{"compound": "CaMgCo4", "space_group": "F-43m", "method": "PET-OMat-S (machine-learned potential)", "volume [Å³ per atom]": 14.5}
{"compound": "VAg5", "space_group": "P2/m", "system": "at 6 GPa", "method": "DFT (r2SCAN)", "lattice constant a [Å]": 4.084, "lattice constant b [Å]": 3.996, "lattice constant c [Å]": 6.350, "density [g/cm³]": 9.987, "mean distance to the nearest neighbour [Å]": 2.822, "shortest distance from V to its first shell of neighbours [Å]": 2.825}
{"compound": "Ti5WCo4", "space_group": "P4/mmm", "method": "DFT (PBEsol)", "formation energy [eV per atom]": -0.32}
{"compound": "CaSnSeO6", "space_group": "P312", "method": "DD-PBE0", "computed smallest direct gap [eV]": 5.305}
{"compound": "gallium monoselenide (GaSe)", "space_group": "P6_3/mmc", "method": "DFT-LDA", "remark": "doubtful: it includes the strain energy of another functional's geometry", "energy relative to the I4/mmm structure [meV/atom]": 92.50}
{"compound": "Ti3V3MoCo", "space_group": "Fmmm", "method": "DFT-LDA", "density of states within about 0.4 eV of the Fermi level [states/eV per atom]": 1.265}
{"compound": "Be3ZnTe3S", "space_group": "Imm2", "system": "42% unlike-species pairs, Cm ordering", "method": "DFT (PBEsol)", "volume [Å³ per atom]": 21.3}
{"compound": "NbGe", "space_group": "Immm", "system": "+0.75% uniaxial strain parallel to [100]", "method": "PET-MAD-S 1.6 (machine-learned potential)", "volume [Å³ per atom]": 17.5}
{"compound": "InAl3PSb3", "space_group": "Pmm2", "method": "SOGGA11", "remark": "doubtful: the gap is so narrow that the bands may be inverted", "hole mass (harmonic mean over directions) [m_e]": 0.159}
{"compound": "C8H16N2O8S2", "space_group": "P-1", "method": "DFT (r2SCAN)", "computed smallest direct gap [eV]": 3.709}
{"compound": "C11H12FIN4O3", "space_group": "P1", "method": "r2SCAN+rVV10", "electron effective mass [electron masses]": 1.83}
{"compound": "Pb3HgSTe3", "space_group": "R3m", "method": "DFT-LDA", "remark": "doubtful: the gap is so narrow that the bands may be crossed or inverted", "computed band gap [eV]": 0.13}
{"compound": "C22H14N2", "space_group": "P2_1/c", "method": "r2SCAN+rVV10", "electron effective mass [electron masses]": 1.56}
{"compound": "YAuTe2", "space_group": "P-3m1", "system": "keeping the YAgTe2 lattice", "method": "hybrid DFT (HSE06)", "computed smallest direct gap [eV]": 1.075}
{"compound": "C2H3P", "space_group": "Cmc2_1", "method": "r2SCAN+D3(BJ)", "computed band gap [eV]": 3.63}
{"compound": "PNO2F6", "space_group": "C2/m", "system": "under an applied pressure of 0.5 GPa", "method": "GW (G0W0@r2SCAN)", "computed smallest direct gap [eV]": 9.734}